Calculated properties

Within r2SCAN, La2MnTiO6 (P21/c) is found to have a density of 6.24 g/cm³, an energy above competing phases of -17 meV/atom and a cohesive energy of 6.62 eV/atom.